{"compound": "clean monoclinic HfO2(001) slab", "system": "O atom (in OH; bonded to H, and to 2 Hf of the surface) of reacted H2O (split into OH (on Hf) and H (on O)), coverage 0.95 per nm²", "method": "HSE06 ΔSCF on r2SCAN+rVV10 geometries", "remark": "not checked against measurements; the surface is metastable, as it has a lower form; other products may be lower", "oxygen 1s core-electron binding energy shift (ΔCEBE) from O bonded to 2 H in gaseous H2O [eV]": -2.57}
{"compound": "low-density amorphous InGaZnO4 (4.75 g/cm³)", "system": "O atom (neighbours In at 2.09 Å (which has 4 O), In at 2.10 Å (5 O), In at 2.14 Å (5 O); 2.46 Å from the defect) at an O vacancy holding one H (charge +1; as H on metal; the missing O was bonded to 3 In; nearest metals In at 1.9 Å, In at 2.1 Å, In at 2.1 Å, Zn at 3.2 Å and Zn at 3.4 Å)", "method": "r2SCAN ΔSCF", "remark": "not checked against measurements; a learned potential made the glass; without the cell's charged background, about 0.2 eV higher per unit of positive charge", "O 1s binding energy relative to the average for oxygen in the defect-free film [eV]": -0.29}
{"compound": "SiO2 on Si(001) (model 3)", "system": "O atom (bonded to 2 Si at 1.61 to 1.68 Å with an angle of 131°; 3.1 Å from the defect's centre; 1.5 Å into the amorphous SiO2 from the interface) at a Si dangling bond (backed by three Si, a centre of the Pb family) (charge -1; 0.7 Å into the Si from the interface) in a stack", "method": "HSE06 ΔSCF", "remark": "atoms' shifts narrowly missed their lab check; one small model of the interface", "O 1s BE shift (reference: mean peak position inside the amorphous SiO2, defect absent) [eV]": -1.53}
{"compound": "(101) face of alpha-cristobalite SiO2 with 2.4 O-bound trimethylsilyl groups and 2.4 OH groups per square nanometre", "system": "O atom (in a molecule with no bond to the surface; bonded to H and C; donating an H bond to O) of intact adsorbed acetylacetone (enol), coverage 0.61 per nm²", "method": "r2SCAN ΔSCF on r2SCAN+rVV10 geometries", "remark": "not checked against measurements; one of several forms of this termination; at best metastable, as a reacted form is lower", "core-level O 1s binding-energy shift (relative to O bonded to H and C in gaseous Hacac) [eV]": -0.21, "initial-state part of the O 1s shift (relative to O bonded to H and C in gaseous Hacac) [eV]": 0.62, "final-state (screening) part of the O 1s shift (relative to O bonded to H and C in gaseous Hacac) [eV]": -0.83}
{"compound": "amorphous Al2O3 capped with amorphous HfO2", "system": "O atom (bonded to 1 Al at 1.70 Å and 1 Hf at 1.90 Å with an angle of 148°; 5.2 Å from the defect's centre; 0.6 Å into the amorphous Al2O3 from the interface) at interstitial H (charge -1; 0.1 Å into the amorphous HfO2 from the interface) in a stack", "method": "r2SCAN ΔSCF on HSE06 geometries", "remark": "atoms' shifts narrowly missed their lab check; one small model of the interface; includes a wider rearrangement of the stack", "ΔEB(O 1s) relative to the same atom in the defect-free system [eV]": -0.85}
{"compound": "monoclinic Ga2O3", "system": "Va_O-C_O, charge 0, on the Ga site with 4 O at 1.84 to 1.87 Å, the O site with 3 Ga at 1.84 to 1.94 Å and the O site with 4 Ga at 1.87 to 2.07 Å, atom: O with 4 Ga at 1.82 to 2.23 Å, 2.7 Å from the defect", "method": "PBEsol ΔSCF on r2SCAN geometries", "remark": "such values missed their lab check", "O 1s XPS chemical shift vs. the equivalent site in the defect-free crystal [eV]": -0.79, "O 1s BE shift referenced to the mean over O sites in the pristine host [eV]": -0.68}
{"compound": "amorphous InGaZn4O7 capped with amorphous Al2O3", "system": "O atom (bonded to 2 Al at 1.75 to 1.84 Å and 2 Zn at 2.01 to 2.12 Å; 0.1 Å into the amorphous Al2O3 from the interface) in a stack", "method": "PBEsol ΔSCF on HSE06 geometries", "remark": "atoms' shifts narrowly missed their lab check; one small model of the interface; includes this model's interface dipole", "O 1s BE shift (reference: mean peak position inside the amorphous InGaZn4O7 film) [eV]": 0.40, "initial-state component of the oxygen 1s chemical shift from the mean peak position inside the amorphous InGaZn4O7 [eV]": -0.53, "O 1s final-state shift vs. the mean BE inside the a-InGaZn4O7 layer [eV]": 0.93}
{"compound": "Al2O3/cation-terminated In0.5Ga0.5As(001)", "system": "O atom (bonded to 3 Al at 1.76 to 1.95 Å; 2.6 Å from the defect's centre; 5.6 Å into the amorphous Al2O3 from the interface) at an O vacancy (charge 0; 4.5 Å into the amorphous Al2O3 from the interface) in a stack", "method": "HSE06 ΔSCF", "remark": "atoms' shifts narrowly missed their lab check; one small model of the interface; the alloy is an ordered stand-in", "O 1s BE shift (reference: mean peak position inside the amorphous Al2O3, defect absent) [eV]": -0.95}
{"compound": "amorphous phase of In-Ga-Zn-O with 1:1:4 cation stoichiometry", "system": "O atom (of a hydroxyl; neighbours Zn at 2.01 Å (which has 4 O), In at 2.19 Å (6 O), Zn at 2.28 Å (5 O); H at 0.974 Å; 0.97 Å from the defect) at an O vacancy holding two H (charge +2; as one H on metal and a hydroxyl; the missing O was bonded to 2 Ga and 1 Zn; nearest metals Ga at 1.8 Å, Zn at 1.9 Å, Ga at 2.0 Å, Ga at 3.2 Å and Ga at 3.4 Å)", "method": "HSE06 ΔSCF on r2SCAN geometries", "remark": "a learned potential made the glass; without the cell's charged background, about 0.2 eV higher per unit of positive charge", "O 1s binding energy relative to the average for oxygen in the defect-free film [eV]": 0.86}
{"compound": "amorphous In3GaZn2O8 capped with amorphous Al2O3", "system": "O atom (bonded to 2 Al at 1.87 to 1.94 Å, 1 Zn at 2.04 Å and 1 In at 2.35 Å; 0.2 Å into the amorphous In3GaZn2O8 from the interface) in a stack", "method": "HSE06 ΔSCF", "remark": "atoms' shifts narrowly missed their lab check; one small model of the interface", "O 1s BE shift (reference: mean peak position inside the amorphous In3GaZn2O8 film) [eV]": 0.92}
{"compound": "amorphous In-Zn-O with In:Zn = 2:1", "system": "O atom (neighbours Zn at 1.92 Å (which has 4 O), In at 2.04 Å (5 O), In at 2.09 Å (5 O); 3.88 Å from the defect) at an O vacancy holding one H (charge +1; as H on metal; the missing O was bonded to 3 In and 1 Zn; nearest metals Zn at 2.2 Å, In at 2.2 Å, In at 2.3 Å, In at 2.3 Å and Zn at 3.4 Å)", "method": "HSE06 ΔSCF on r2SCAN geometries", "remark": "not checked against measurements; a learned potential made the glass; without the cell's charged background, about 0.2 eV higher per unit of positive charge", "O 1s binding energy relative to the average for oxygen in the defect-free film [eV]": -0.29}
{"compound": "amorphous HfO2 between TiN(001) electrodes", "system": "O atom (bonded to 1 Al at 1.84 Å and 2 Hf at 2.01 to 2.15 Å; bonded to the added Al; 4.4 Å into the amorphous HfO2 from the electrode's outer plane) at Al on N's site (2.6 Å into the amorphous HfO2 from the electrode's outer plane) in a stack", "method": "r2SCAN ΔSCF", "remark": "atoms' shifts narrowly missed their lab check; one small model of the interface; the stack has a lower, rebuilt form; includes a wider rearrangement of the stack; atoms move off their sites; the shift's zero is unsure by a few tenths of an eV", "O 1s XPS peak shift toward higher binding energy relative to the mean line of defect-free a-HfO2 at 3–5.5 Å from the metal [eV]": 0.58}